Q: What does r2SCAN+rVV10 give for SbXeF7 in P21/c?
A: The formation energy is -1.89 eV/atom.